Calculated properties

Formula, Symmetry, Case, Theory, Remark, Result
monoclinic Hf3C2O (100), C2/m, 9.7 Å film, r²SCAN, -, WF 2.85 eV
monoclinic La2CaSe4, P2/m, "neutral selenium vacancy defect (5-fold site), 28-atom cell, from the pure elements", MACE-MPA-0+D3(BJ) (machine-learned potential), -, formation energy E_f 4.24 eV
monoclinic BiLaO4, P21/c, "sulfur at the oxygen position (site 4 of 4), 1 in 16", r²SCAN+D4, -, computed max. energy gap near E_F 2.048 eV; computed electronic gap between occupied and empty levels 1.104 eV
triclinic H4Mn2P2SO9, P1, close pair, r²SCAN, not the ground state; doubtful: it includes the strain energy of another functional's geometry, defect pairing energy (negative when pairing is favourable) 0.127 eV
monoclinic Pt3Co8, C2/m, -, SOGGA, doubtful: it includes the strain energy of another functional's geometry, E_f -0.03 eV/atom
rhombohedral NiCoFe3 (11-20), R3m, 3.7 Å film, r²SCAN, not the ground state; doubtful: it includes the strain energy of another functional's geometry, γ_surf 2.31 J/m^2
monoclinic Bi3Sb2S, C2/m, -, r²SCAN, -, DOS near E_F (about ±0.4 eV) 0.456 states/eV per atom; G_H 16.29 GPa; modulus of elasticity (Hill average) 44.72 GPa; Poisson's ratio (Hill) 0.373; isotropic aggregate V_P 3.101 km/s; transverse sound velocity v_t of the polycrystalline aggregate 1.397 km/s
monoclinic ordered Hf0.5Ti0.5S2 (100), P21, 11.6 Å film, TASK, -, ionization energy 6.35 eV